- wurtzite GaN (P63mc), As on N's site next to Be on Ga's site, charge 0, spin 1/2, about Cs symmetry, nucleus: Ga with 4 N at 1.97 to 1.98 Å, 3.14 Å from the atom with the most spin: r2SCAN on HSE06 geometries (remark: the isotropic part lacks core polarization; in a test radical the isotropic part was over 25% off the all-electron value) gallium-69 contact hyperfine constant -13.9 MHz, dipolar hyperfine coupling T(⁶⁹Ga) (A∥ = A_iso + 2T) 0.95 MHz
- gallium arsenide, silicon–hydrogen defect pair (Si_Ga–Hᵢ), charge +1, spin 1/2, about C3v symmetry, nucleus: Ga with 4 As at 2.44 to 2.46 Å, 5.88 Å from the atom with the most spin, mean of 3 alike: HSE06 (remark: this charge is never the stable one; the isotropic part lacks core polarization) gallium-69 contact hyperfine constant 43.2 MHz, dipolar hyperfine coupling T(⁶⁹Ga) (A∥ = A_iso + 2T) 3.52 MHz
- β-gallium(III) oxide (C2/m, no. 12), sulfur at the oxygen position (S_O), charge +3, spin 1/2, on the O site with 3 Ga at a mean 1.91 Å, about C1 symmetry, nucleus: Ga with 5 O at 1.89 to 2.03 Å and 1 S at 2.51 Å, 2.51 Å from the atom with the most spin: DD-PBE0 on HSE06 geometries (remark: this charge is never the stable one; the isotropic part lacks core polarization) gallium-69 contact hyperfine constant -45.2 MHz, dipolar hyperfine coupling T(⁶⁹Ga) (A∥ = A_iso + 2T) 4.45 MHz
- zinc-blende GaP (F-43m), Si on Ga's site next to a vacancy of P, charge -1, spin 1/2, about C1 symmetry, nucleus: Ga with 4 P at 2.35 to 2.37 Å, 4.0 Å from the atom with the most spin: HSE06 (remark: a lower, rearranged state exists; the isotropic part lacks core polarization) gallium-69 contact hyperfine constant 102 MHz, dipolar hyperfine coupling T(⁶⁹Ga) (A∥ = A_iso + 2T) 6.24 MHz
- α-aluminum oxide, gallium–magnesium defect pair (Ga_Al–Mg_Al), charge +1, spin 1, about C1 symmetry, nucleus: Ga with 6 O at 1.90 to 2.06 Å, part of the defect, 4.86 Å from the atom with the most spin: DD-PBE0 on HSE06 geometries (remark: the isotropic part lacks core polarization) gallium-69 contact hyperfine constant -5.19 MHz, dipolar hyperfine coupling T(⁶⁹Ga) (A∥ = A_iso + 2T) 0.46 MHz